Computed values

r²SCAN+rVV10 run on cubic MgSr3O (Pm-3m) finished: net magnetization = 0.07 μ_B/atom
r2SCAN run on NpBe2Si2 (P4/nmm) finished: net magnetization = 0.80 μ_B/atom
r2SCAN run on rhombohedral Nb15Ba2O32 (R-3) finished: net magnetization = 0.02 μ_B/atom
r²SCAN+rVV10 run on BaCr2Se4 (Pmmn) finished: net magnetization = 0.00 μ_B/atom
r²SCAN+rVV10 run on monoclinic C18H12CuN2O2 (P2_1/c) finished: net magnetization = 0.03 μ_B/atom
r2SCAN run on rhombohedral TaPu3Na3S8 (R-3m) finished: net magnetization = 1.07 μ_B/atom
r2SCAN run on ScCrRu2C (P4/mmm) finished: net magnetization = 0.00 μ_B/atom
r2SCAN run on orthorhombic NbTi2 (Pmmn) finished: net magnetization = 0.00 μ_B/atom
r2SCAN run on Cs3NpF6 (C2/m) finished: net magnetization = 0.40 μ_B/atom
r2SCAN run on orthorhombic Ga3NbSc2 (Cmmm) finished: net magnetization = 0.00 μ_B/atom
r2SCAN run on orthorhombic PdCoZr2 (Amm2) finished: net magnetization = 0.00 μ_B/atom
r2SCAN run on tetragonal V2ZnSe4 (I4_1/amd) finished: net magnetization = 0.57 μ_B/atom
r²SCAN+rVV10 run on monoclinic PuTl2I4Br2 (C2/m) finished: net magnetization = 0.44 μ_B/atom
r2SCAN run on orthorhombic In4Pd3Sr8N5 (Immm) finished: net magnetization = 0.04 μ_B/atom
r2SCAN run on trigonal IrTlNaF6 (P-31c) finished: net magnetization = 0.11 μ_B/atom
r2SCAN run on tetragonal Ga3FeSc4 (P4/mmm) finished: net magnetization = 0.12 μ_B/atom